When Mg_In (site 2 of 2) in indium gallium nitride (In5GaN6) [P31m] (1 in 15) is calculated with DFT-PBEsol, the substitution energy is -0.14 eV.
When the (11-20) surface of InAl2N2As [P3m1] (3.5 Å film) is calculated with DFT (LDA), the electron affinity is 3.88 eV.
When a freestanding sheet of indium selenide (InSe) [R3m] (1 layer) is calculated with PBE+D3(BJ), the ionization energy is 6.00 eV.
When the (001) surface of beta-RuP4 (4.7 Å film) is calculated with DFT-PBEsol, the work function is 4.92 eV.
When the (11-20) surface of NiCu intermetallic [P-6m2] (6.2 Å film) is calculated with DFT-PBEsol (remark: doubtful), the magnetic moment is 0.21 μB per atom.
We ran SevenNet-l3i5 (machine-learned potential) on hafnium molybdenum nitride (HfMoN2) [P-6m2] and found that its volume is 11.0 Å³ per atom.
We ran DFT (LDA) on a (010) film of Be3ZnO4 (about 10 Å thick (on the ordered crystal's own axes), with Se for the outermost O) (remark: doubtful) and found that its work function is 5.47 eV.
We ran RPBE on Va_Ta^0 in cubic KTaO3 (35-atom cell) and found that its theoretical widest gap near the Fermi level is 2.735 eV and its theoretical gap between filled and empty levels is 0.000 eV. Experiment gives undoped KTaO3 (Pm-3m) a band gap of 3.4 eV.
When Sc_Zr (6-fold site) in Zr2Mo2C3Si [P63mc] (8.33% Sc) is calculated with DFT (r2SCAN), the density of states within about 0.4 eV of the Fermi level is 0.362 states/eV per atom.
When half-Heusler MgNiBi is calculated with PET-OMat-S (machine-learned potential), the formation energy is -0.18 eV per atom.
When a thin film exposing the (100) face of barium tin lead oxide (Ba2SnPbO6) (about 9 Å thick) is calculated with DFT (r2SCAN), the ionization energy is 6.11 eV.
We ran HSE06@PBE on Cs2PbCdBrCl5 [Pmmm] and found that its theoretical band gap is 1.99 eV.
When the (110) surface of alpha-Fe (5.9 Å film) is calculated with DFT (LDA), the magnetic moment is 2.52 μB per atom.
When a (111) film of CaF2 (about 9 Å thick, with Br for the outermost F) is calculated with hybrid DFT (HSE06), the theoretical smallest direct gap is 5.432 eV.
When calcium zinc oxide (Ca5ZnO6) [P2/m] is calculated with DFT (r2SCAN), the volume is 13.2 Å³ per atom.
We ran PBE+D3(BJ) on Ga3Al2As3P2 [Cm] and found that its volume is 22.0 Å³ per atom.
We ran PET-OMAD-S (machine-learned potential) on the (100) surface of Ge2Si [C2/m] (18.0 Å film, hydrogen-capped) and found that its surface energy relative to the bulk and H2 molecules is 0.234 J/m².
We ran DFT-PBE on the (11-20) surface of PbSnSeTe [R3m] (6.7 Å film) and found that its surface energy is 0.34 J/m².
When Va_Li^0 in a sheet of LiOH (24-atom cell) is calculated with DFT-PBE, the net spin moment of the cell is 1 μB and the largest spin moment on one atom is 0.075 μB.
We ran r²SCAN+rVV10 on GeBi2Te4 [R3m] (remark: doubtful) and found that its electron effective mass is 0.15 electron masses.
When Zn substituting for Ga (site 1 of 3) in Ga3AlO6 [R3] (1 in 12) is calculated with DFT (r2SCAN), the lattice constant a is 4.935 Å, the lattice constant c is 13.35 Å, the mean distance from the doped site to its 6 nearest neighbours is 2.063 Å and the change in volume per atom is 0.452 %.
We ran DFT-PBE on the (11-20) surface of LiSbTe2 [R-3m] (8.5 Å film) and found that its electron affinity is 3.99 eV.
We ran DFT-PBEsol on the (001) surface of B20 RhGe (7.3 Å film) and found that its surface energy is 1.35 J/m².
When O substituting for S in Hf2S [P63/mmc] (1 in 8) is calculated with DFT-PBE, the substitution energy is -0.98 eV.
When the (010) surface of SnGe2Te3 [Cm] (6.4 Å film) is calculated with HSE03, the theoretical band gap is 0.73 eV.
We ran DFT-PBEsol on a (110) film of InAs (about 9 Å thick, with N for the outermost As) and found that its mean distance to the nearest neighbour is 2.289 Å, its height between the outermost atoms is 5.250 Å and its distance from a replaced site to the nearest atom of the rest of the film is 2.115 Å.
We ran PET-OMAD-S (machine-learned potential) on GaAlAsSb [P3m1] and found that its volume is 25.9 Å³ per atom.
We ran RPBE on the (11-20) surface of InGaAsSb [R3m] (4.4 Å film) and found that its electron affinity is 3.62 eV.
We ran DFT-PBEsol on magnesium cadmium selenide (Mg5Cd2Se7) [Immm] (remark: doubtful) and found that its hole mass (harmonic mean over directions) is 0.862 m_e.
We ran PET-OMAD-S (machine-learned potential) on Li3NbTe2S2 [Cmm2] and found that its shear modulus (Hill average) is 4.39 GPa, its Young's modulus (Hill average) is 11.48 GPa, its highest zone-centre vibration of the computed cell is 462.5 cm⁻¹, its energy of mixing from Li3NbS4 and Li3NbTe4 in the P-43m structure is -9.861 meV/atom, its Poisson's ratio (Hill average) is 0.308 and its longitudinal speed of sound in a polycrystal is 2.316 km/s.
When sodium molybdenum tungsten oxide (Na4MoWO8) [F-43m] is calculated with PET-OMat-S (machine-learned potential), the transverse speed of sound in a polycrystal is 2.604 km/s and the elastic Debye temperature is 357.0 K.
We ran DFT-PBE on the (001) surface of rock salt NiO (8.4 Å film) (remark: not the ground state; doubtful) and found that its density of states within about 0.2 eV of the Fermi level is 0.550 states/eV per atom, its spin polarisation near the Fermi level is -1.84 % and its largest spin moment on one atom is 1.489 μB.